DFT results

Compound & Space group & Functional & Result \\
\hline
trigonal MgMn$_{2}$P$_{2}$ & P$\bar{3}$m1 & r2SCAN & theoretical smallest direct band-gap energy E$_{g}$,dir 0.98 eV \\
tetragonal Bi$_{7}$Pr & P4/nmm & r2SCAN & atomic volume 35.1 Å³ per atom \\
tetragonal CMnTh & P4$_{2}$/mmc & PBE & atomic volume 17.7 Å³ per atom \\
RbMnMoF6 & F-43m & PBE & density 3.90 g/cc; energy above the lowest-energy combination of other phases 59 meV per atom; atomization energy per atom 4.40 eV atom⁻¹ \\